r2SCAN run on MgTaRuRh (F-43m) finished: Ta-5d N(EF) per eV per Ta atom = 0.056, Ru-4d N(EF) per eV per Ru atom = 0.099, Rh-4d N(EF) per eV per Rh atom = 0.094
r2SCAN run on Au14InSb (Amm2) finished: Au-5d N(EF) per eV per Au atom = 0.084, In-5s N(EF) per eV per In atom = 0.14, In-5p N(EF) per eV per In atom = 0.35, Sb-5s N(EF) per eV per Sb atom = 0.077, Sb-5p N(EF) per eV per Sb atom = 0.52
r2SCAN run on BaSrCa2Ni (P4/mmm) finished: Ba-5d N(EF) per eV per Ba atom = 0.88, Sr-4d N(EF) per eV per Sr atom = 0.90, Ca-3d N(EF) per eV per Ca atom = 0.36, Ni-3d N(EF) per eV per Ni atom = 0.20
r2SCAN run on Y3Rh2AuZn3 (P-62m) finished: Y-4d N(EF) per eV per Y atom = 0.67, Rh-4d N(EF) per eV per Rh atom = 0.25, Au-5d N(EF) per eV per Au atom = 0.047, Zn-3d N(EF) per eV per Zn atom = 0.005